DFT results

monoclinic Ga7As6Sb (space group #8), Ge atom occupying an As lattice site (GeAs) (site 1 of 3), 1/12 substitution | hybrid DFT (HSE06) | computed widest gap near the Fermi level 0.726 eV | computed gap between filled and empty levels 0.000 eV
hexagonal ZrCu2Sn (space group #194), neutral Cu-on-Sn antisite (CuSn), 32-atom cell, μi = μi(pure element) | hybrid DFT (HSE06) (remark: doubtful: it includes the strain energy of another functional's geometry) | formation energy 0.6 eV
rhombohedral ordered CdS0.2Se0.6Te0.2 (space group #160) | Stillinger-Weber (force field) | bulk modulus 51 GPa
(110)-oriented tetragonal Nb2RhCo surface (space group #123), thickness t = 4.0 Å | DFT (r2SCAN) | mean distance to the nearest neighbour 2.499 Å | distance between the film's outermost nuclei 2.012 Å | shortest distance between two atoms 2.460 Å
tetragonal CuMn5S8 (space group #119), Al atom occupying a Mn lattice site (AlMn) (4-fold site), 1/10 substitution | optB88-vdW (remark: doubtful: it includes the strain energy of another functional's geometry) | substitution energy -1.1 eV
cubic MgCr2Te4 (space group #227), neutral Cr-site vacancy (VCr), supercell of 28 atoms | PBEsol+DMFT | largest lasting moment of a d shell in the paramagnet 3.441 μB | largest instantaneous moment of a d shell 3.636 μB
(010)-oriented monoclinic Ba2ZnSn surface (space group #11), thickness t = 14.4 Å | HISS | computed band gap 0.2 eV
hexagonal BaTlSb (space group #186) | PET-OMat-S (machine-learned potential) | volume 40 Å³ per atom